Q: What does HSE06 hybrid DFT give for the (Ti_Hf + O_i) complex in polar orthorhombic hafnium dioxide (space group Pca21, No. 29) (charge +1, spin 1/2, about C1 symmetry, nucleus: O with 1 Ti at 1.99 Å and 2 Hf at 2.09 to 2.12 Å, 3.34 Å from the atom with the most spin) (remark: this charge is never the stable one; the electron may be partly the host's own)?
A: The ¹⁷O isotropic hyperfine coupling constant is -3.92 MHz, the anisotropic ¹⁷O hyperfine coupling constant b (A∥ = a + 2b) is -3.51 MHz, the ¹⁷O CQ is -2.52 MHz, the quadrupole asymmetry parameter is 0.77, the local spin population from Voronoi analysis is 0.019 electrons and the s-orbital spin population in the atom's PAW sphere is 0.001 electrons.